First-principles data

Task: estimate the PBEsol on HSE06 geometries result for the oxygen–titanium complex (O_{C}–Ti_{Si}) in 4H-silicon carbide (polytype: 4H, defect charge: +1, total spin: 1/2, C site: hexagonal, Si site: quasi-cubic, approx. defect point group: Cs).
Answer: sum of C atomic spin populations 0.09 electrons, sum of O atomic spin populations 0.04 electrons, sum of Si atomic spin populations 0.17 electrons and sum of Ti atomic spin populations 0.69 electrons

Q: What does r2SCAN give for the V_O + 2H defect close to the β-Ga2O3(-201)/amorphous Al2O3 interface (3.3 Å from interface 1 on the β-Ga2O3 side) (remark: one site in one model; the passivant doesn't stay bonded at the defect; not checked against measurements)?
A: The binding energy (positive if bound) relative to 2 separate atoms of interstitial H 4.3 Å into the β-Ga2O3 (Fermi level at the VBM of β-Ga2O3) is -1.26 eV.

Q: What does r2SCAN molecular dynamics give for the recoil ejection of HfF2 from the surface of hydroxylated monoclinic HfO2(-111) surface (terminal OH 2.3 nm⁻², bridging OH 2.3 nm⁻²) after OH-to-F substitution of 3.1 nm⁻² (one trajectory at a recoil energy of 17.37 eV, collective outward-normal kick to HfF2 including bridging ligands, 5 Hf-O and 1 F-Hf surface bonds, Hf 1.85 Å below the highest atom, 1.31 nm² cell, 0 K, departing species defined as the kicked atoms and any ligands hanging on them, excluding any that split off) (remark: may be off, as the trajectory didn't conserve energy well)?
A: The kinetic energy associated with the fragment's normal velocity at 13.3 fs is 15.61 eV, the kinetic energy associated with the fragment's normal velocity at 28.3 fs is 12.50 eV, the kinetic energy associated with the fragment's normal velocity at 43.3 fs is 9.92 eV, the kinetic energy associated with the fragment's normal velocity at 61.3 fs is 7.00 eV, the kinetic energy associated with the fragment's normal velocity at 85.3 fs is 3.39 eV and the kinetic energy associated with the fragment's normal velocity at 116.8 fs is 2.17 eV.

Q: What does binary-encounter-Bethe (BEB) theory on G0W0 levels//ωB97X-D3(BJ) give for gaseous C2H (name: ethynyl radical) (remark: not checked against measurements)?
A: The rate coefficient for ionization by electron impact (Maxwell–Boltzmann distribution, k_BT_e = 2 eV) is 7.2e-17 m³/s, the rate coefficient for ionization by electron impact (Maxwell–Boltzmann distribution, k_BT_e = 3 eV) is 7.1e-16 m³/s, the rate coefficient for ionization by electron impact (Maxwell–Boltzmann distribution, k_BT_e = 5 eV) is 5.1e-15 m³/s and the rate coefficient for ionization by electron impact (Maxwell–Boltzmann distribution, k_BT_e = 10 eV) is 2.8e-14 m³/s.

Q: What does rev-vdW-DF2//r2SCAN+rVV10 give for the etch step *OH + *OH → *O + H2O(g) (H2O forming from OH and a neighbouring OH; once the site has reacted with 2 HCl) on pristine (001) facet of monoclinic-phase ZrO2 (1.07 nm² slab model) (remark: not checked against measurements; the initial surface may have a lower form; the product is barely a minimum; the surface is metastable, as it has a lower form)?
A: The ΔE to the adsorbed products, before desorption is 1.17 eV.

Task: estimate the HSE06 on r2SCAN geometries result for an O atom (bonded to 3 Ga; 3.76 Å from the defect) at interstitial H (charge -1; as H on metal; nearest metals Ga at 1.5 Å, In at 2.5 Å, Ga at 2.8 Å, Ga at 2.9 Å and Ga at 3.2 Å) in amorphous In-Ga oxide (In:Ga = 1:5) (remark: such values missed their lab check; a learned potential made the glass; usually not the lowest form at this charge).
Answer: electric quadrupole coupling constant C_Q of the O-17 nucleus 3.58 MHz

Q: What does transition-state theory on r2SCAN+rVV10 give for a single S adatom on Mo(211) (remark: this method missed its lab check on barriers; the slab's magnetism may be an artefact; the prefactor is assumed, and may be tenfold off)?
A: The adatom hop rate per path along the second-easiest diffusion direction at 25 °C is 2.8e+06 s⁻¹, the adatom hop rate per path along the second-easiest diffusion direction at 100 °C is 6.7e+07 s⁻¹, the adatom hop rate per path along the second-easiest diffusion direction at 250 °C is 2.7e+09 s⁻¹ and the adatom hop rate per path along the second-easiest diffusion direction at 400 °C is 2.2e+10 s⁻¹.

Q: What does r2SCAN ΔSCF give for the aluminum–phosphorus complex (Al_{Ge}–P_{Ge}) in alpha-quartz germanium oxide (charge 0, atom: P with 4 O at 1.50 to 1.56 Å, part of the defect) (remark: such values missed their lab check, which had only other elements)?
A: The P 2p core-level shift with respect to P_Ge in the +1 charge state is -0.88 eV, the initial-state P 2p binding-energy shift with respect to the P_Ge defect with charge +1 is -0.94 eV and the final-state screening term in ΔEB(P 2p) relative to P_Ge(q = +1) is 0.06 eV.

Q: What does r2SCAN+rVV10 give for the band of the torsion of CH3 bonded to N (mixed with the motion of the slab's own bonds; 3 modes per cell) at the reacting site after the step HfCp(NMe2)3 → Hf(C5H5)(NMe2)2* + NMe2* on pristine Si(100) in the p(2×2) asymmetric-dimer structure (A_cell = 1.2 nm²) (remark: the product may have lower forms; less sure, as it couples to atoms that were held)?
A: The harmonic vibrational frequency of the band's lowest mode is 348 cm^-1 and the harmonic frequency ω of the band's highest-frequency mode is 364 cm^-1.

Task: estimate the PBEsol result for a substitutional magnesium dopant in diamond (carbon) (charge state 0, 2 unpaired spins) (remark: rough, as its spin state depends on the k-points; sensitive to a small gap between the defect's levels).
Answer: Mg self-force constant along the softest principal axis 22.1 eV/Å², on-site IFC of Mg (intermediate axis) 22.1 eV/Å² and on-site IFC of Mg (stiffest axis) 30.0 eV/Å²

Task: estimate the PBEsol result for the band of the Si-O stretch of O bonded to Hf and Si (mixed with the symmetric Hf-O stretch of O bonded to Hf and Si; the higher in wavenumber of 2 such; one mode per cell) at the reacting site after the step O-H* + O-HfBr3* → (O)2HfBr2* + HBr (earlier: HfBr4 binds at O-H and loses Br as HBr) on SiO2 (amorphous, surface OH: 4.1 nm⁻²) (A_cell = 1.5 nm²) (remark: not checked against measurements; one small patch, and a learned potential made the glass; the product may have lower forms; rough, from few k-points).
Answer: absolute IR intensity A per cell (E ∥ surface, both directions summed) 250 km/mol

Q: What does r2SCAN+rVV10 give for a neutral As atom on N's site in unpassivated clean InN(10-10) surface (lateral cell area of 1.61 nm²) (remark: this method missed its lab check)?
A: The ΔE_seg(L6→L1, the top layer), negative for favourable segregation is -2.16 eV, the E(layer 2) − E(layer 6) is -0.52 eV, the segregation energy from the sixth atomic layer to the third atomic layer, negative if favourable is -0.31 eV and the E_seg(6→4), negative = favourable is -0.05 eV.

Q: What does r2SCAN give for an O atom (bonded to 3 In; 2.71 Å from the defect) at an O vacancy holding one H (charge -1; as H on metal; the missing O was bonded to 3 In; nearest metals In at 1.8 Å, In at 2.2 Å, In at 2.2 Å, In at 2.9 Å and In at 3.6 Å) in amorphous In-Ga-Zn oxide (In:Ga:Zn = 10:1:1) (remark: such values missed their lab check; a learned potential made the glass; it may ionize in a larger cell; metals trap two of the electrons, and in HSE06 such forms are almost never as stable as charge +1)?
A: The electric quadrupole coupling constant C_Q of the O-17 nucleus is 5.41 MHz and the quadrupolar asymmetry parameter ηQ is 0.70.

Task: estimate the optB88-vdW//rev-vdW-DF2 result for the reaction TaH3Cp2(g) + 2 SiH3CH3(g) → TaSi2(s) + 2 CpH(g) + 2/3 CH3CCH(g) + 31/6 H2(g) (remark: this method missed its lab check, putting depositions too far uphill).
Answer: E_elec(products) − E_elec(reactants) 2.43 eV, reaction free energy at 200 °C with each gas at 1 bar -0.78 eV, reaction free energy at 300 °C with each gas at 1 bar -1.37 eV and reaction free energy at 400 °C with each gas at 1 bar -1.97 eV

Task: estimate the HSE06 result for Al on Ge's site next to Sb on Ge's site in diamond-cubic Ge (Fd-3m) (in its lowest form at each charge).
Answer: relaxation volume of the defect with charge 0 13.2 Å³, dE_f/dε for biaxial strain in the (001) plane, tension positive, q = 0 -78 meV/%, strain sensitivity of the defect formation energy under [110] uniaxial tensile stress, signed minimum over orientations (q = 0) -40 meV/% and rate of change of the formation energy with uniaxial-stress tensile strain along [110], q = 0, highest value over orientations -36 meV/%

Task: estimate the rev-vdW-DF2 result for OH/Ir(211) precovered with hfac at a density of 1.6 nm⁻² (1.82 nm² cell, hfac: hexafluoroacetylacetonate).
Answer: sum of net atomic Bader charges over the adsorbate -0.38 e, work function change upon adsorption, ΔΦ -0.07 eV and largest harmonic frequency of the adsorbed species 3580 cm^-1

Q: What does harmonic transition-state theory on rev-vdW-DF2 give for the reaction Zn(C2H5)2* → Zn(C2H5)* + C2H5* on Ru(0001) precovered with 4.9 C2H5 per nm² (1.02 nm² cell) (remark: this method missed its lab check on clean surfaces' barriers; an adsorbed state may be short-lived; the layer has a lower arrangement that the search missed; the search may have missed a lower arrangement of the layer; no saddle, as the path falls straight to the products; may be too fast, as any rise to the separated fragments isn't counted)?
A: The log10(kf/s⁻¹) at 200 °C is 11.2, the log10(kf/s⁻¹) at 300 °C is 11.4 and the log10(kf/s⁻¹) at 400 °C is 11.6.

Q: What does LAK on r2SCAN geometries give for an O atom (bonded to 4 In; 3.56 Å from the defect) at an O vacancy (charge 0; the missing O was bonded to 1 In and 2 Ga; nearest metals In at 1.5 Å, Ga at 1.6 Å, Ga at 2.4 Å, Zn at 2.7 Å and In at 3.4 Å) in non-crystalline In–Ga–Zn oxide with [In]:[Ga]:[Zn] = 3:1:1 (remark: such values missed their lab check; a learned potential made the glass)?
A: The electric quadrupole coupling constant C_Q of the O-17 nucleus is 1.29 MHz.

Task: estimate the rev-vdW-DF2 result for adsorbed Ir(CO) on IrAl(110) (mixed Al/Ir termination, Al(CH3) precoverage 6.8 nm⁻²) (lateral cell area: 1.02 nm²).
Answer: minimum bond length from adsorbed-species iridium to surface aluminum 2.52 Å, shortest iridium-iridium bond from adsorbate to surface 2.96 Å, internal Ir-C bond length of the adsorbate 1.86 Å and internal C-O bond length of the adsorbate 1.17 Å

Q: What does HSE06 give for the phosphorus–phosphorus complex (P_{Si}–P_{Si}) in zircon-type ZrSiO4 (charge +1, spin 1/2, about Cs symmetry, nucleus: O with 1 Si at 1.61 Å and 2 Zr at 2.19 to 2.21 Å, 2.21 Å from the atom with the most spin, mean of 2 alike) (remark: this charge is never the stable one)?
A: The isotropic part of the ¹⁷O hyperfine tensor is 5.87 MHz, the uniaxial hyperfine constant b of the oxygen-17 nucleus (A∥ = a + 2b) is -2.08 MHz, the Voronoi spin population of the atom is 0.042 electrons, the s-projected spin magnetization within the atom's PAW sphere is -0.001 electrons and the spin-up minus spin-down p occupation in the atom's PAW sphere is 0.003 electrons.

Q: What does r2SCAN+rVV10 give for calcium-doped HfO2, antipolar orthorhombic phase (Pbca), 6.25% of cation sites doped, 3.12% of oxygen sites vacant as compensation (coherent with the (001) plane of the polar phase at -2% biaxial strain, in its own most stable orientation, one SQS supercell (Hf30Ca2O62)) (remark: not checked against measurements)?
A: The energy above the polar Pca2_1 film is -52.2 meV per formula unit.

Task: estimate the harmonic transition-state theory on optB88-vdW//rev-vdW-DF2 result for the reaction Ni(tmeda)* → Ni* + tmeda* on Si-terminated NiSi2(111) precovered with 15.6 Ni per nm² (1.15 nm² cell, tmeda: tetramethylethylenediamine) (remark: the same calculation in rev-vdW-DF2 missed its lab check on clean surfaces' barriers; the barrier may be too high, as the path starts above the reactants' lowest state; the saddle has no imaginary mode on a rigid slab; the program warned about an electronic state).
Answer: log10(kf/s⁻¹) at 200 °C 4.5, log10(kf/s⁻¹) at 300 °C 5.7, log10(kf/s⁻¹) at 400 °C 6.6 and log₁₀(k_−1/s⁻¹), reverse step, per site with θ = 1 for each reacting adsorbate, T = 300 °C 6.2

Task: estimate the r2SCAN+rVV10 result for the reaction N-H* + ScCp3 → N-Sc(C5H5)2* + CpH (first ligand exchange) on NH2/NH-terminated β-Si3N4(0001) (6.0 and 6.0 nm⁻², respectively) (lateral cell size 1.50 nm²) (remark: this method missed its lab check on barriers).
Answer: E_act (adsorbed reactants → TS) 1.52 eV, energy of the transition state with respect to the infinitely separated reactants 0.51 eV, ΔE‡_rev (adsorbed products → TS) 0.79 eV and overall Ea (max. rise from any state to a later state, incl. desorption) 1.52 eV

Task: estimate the r2SCAN on HSE06 geometries result for the aluminum–lithium complex (Al_{Zn}–Li_{Zn}) in monoclinic IGZO (No. 10) (Ga and Zn ordered in rows, charge +1, spin 1/2, about C1 symmetry, nucleus: Zn with 4 O at 1.96 to 2.04 Å, 2.04 Å from the atom with the most spin) (remark: the isotropic part lacks core polarization).
Answer: a_iso(⁶⁷Zn) -14.5 MHz and ⁶⁷Zn anisotropic hyperfine constant b (A∥ = a + 2b) -1.18 MHz

Task: estimate the r2SCAN on HSE06 geometries result for Ga on Al's site next to Si on Al's site in theta-Al2O3 (C2/m) (charge 0, spin 1/2, on the Al site with 4 O at a mean 1.77 Å and the Al site with 4 O at a mean 1.77 Å, about C1 symmetry, nucleus: Ga with 4 O at 1.84 to 1.95 Å, part of the defect, 2.56 Å from the atom with the most spin) (remark: this charge is never the stable one; the isotropic part lacks core polarization; in a test radical the isotropic part was over 25% off the all-electron value).
Answer: ⁶⁹Ga isotropic hyperfine coupling 1729 MHz and axial hyperfine coupling constant b of ⁶⁹Ga (with A∥ = a + 2b) 49.4 MHz

Task: estimate the RPBE//rev-vdW-DF2 result for the ligand detachment step [Al(N(CH3)2)(Me-amd)]_ad → [Al(N(CH3)2)]_ad + [Me-amd]_ad on the Al/Ru-terminated RuAl(110) slab (Me-amd: N,N'-dimethylacetamidinate).
Answer: energy barrier for the surface reaction from the adsorbed initial state 0.94 eV

Q: What does harmonic transition-state theory on RPBE//rev-vdW-DF2 give for the surface reaction AlCl3I* → AlCl3* + I* over θ-CuAl2(101) (Al/Cu termination)?
A: The log10(kf/s⁻¹) at 200 °C is 12.2, the log10(kf/s⁻¹) at 300 °C is 12.2, the log10(kf/s⁻¹) at 400 °C is 12.3 and the log₁₀(k_−1/s⁻¹), reverse step, per site with θ = 1 for each reacting adsorbate, T = 300 °C is 4.3.

Q: What does LDA give for wurtzite ZnO with Cd on 25% of the cation sites ((0001) film at -1% biaxial strain, one quasi-random Zn36Cd12O48 cell, lowest unconstrained path found for polarization reversal in 48 formula units) (remark: not checked against measurements)?
A: The polarization reversal barrier is 65.2 meV per formula unit.

Q: What does HSE06 on r2SCAN geometries give for an extra La atom in amorphous SiO2 of low density (charge +2, Fermi level at mid-gap, mean over cells' lowest sites) (remark: not checked against measurements; the glass is a bond-switching model)?
A: The E_sol vs. isolated La atom is -4.37 eV.

Q: What does G0W0@ωB97X-D3(BJ)//ωB97X-D3(BJ) give for gaseous AsO2H (name: hydridodioxoarsenic) (remark: not checked against measurements)?
A: The ionisation energy of occupied level 5, counted from the highest, degenerate levels grouped is 20.2 eV, the ionisation energy of occupied level 6, counted from the highest, degenerate levels grouped is 29.9 eV and the ionisation energy of occupied level 7, counted from the highest, degenerate levels grouped is 31.1 eV.

Task: estimate the RPBE//rev-vdW-DF2 result for adsorbed cyclo-CH(SiH2)CHCHCHCH on the Si-terminated (210) surface of HfSi (indexed with b < c < a) (remark: the same calculation in rev-vdW-DF2 missed its lab check).
Answer: ΔE_form with SiH4, CH4 and H2 gases as the energy reference 6.61 eV

Task: estimate the PBEsol result for the close-packed A-type ledge, whose riser is a square microfacet, on the (111) face (titanium termination) of cubic titanium mononitride (No. 225) (for the 3-coordinate Ti atom (2.53 Å bond cutoff), (112) vicinal model, 6.9 Å terrace width, non-reconstructed one-layer step, energetically preferred edge termination in PBEsol halfway between the chemical potential limits, 3-coordinate N as its lowest-coordinated atom, nitrogen surplus of 1.3 atoms per edge repeat referenced to crystal and terraces).
Answer: outward displacement from the bulk position normal to the vicinal surface -0.23 Å, mean signed deviation of bond lengths from their bulk values -7.1 % and εd − EF (occupied states only) -2.96 eV